{"formula": "adsorbed Ta monomer on compressively strained Cu(110) (3%, biaxial)", "xc": "r²SCAN+rVV10", "remark": "the adatom is metastable, as it's lower once it enters or rearranges the surface; the adatom is partly embedded, or the surface buckles under it", "nearest-neighbour distance to Cu at the preferred adsorption site [angstrom]": 2.46, "height above the topmost atom of the clean surface at the most stable adsorption site [angstrom]": 0.72, "q_Bader at the most stable adsorption site [e]": 0.98, "adatom local spin magnetic moment, magnitude, by Hirshfeld analysis at the energetically most favorable site [Bohr magnetons]": 0.50}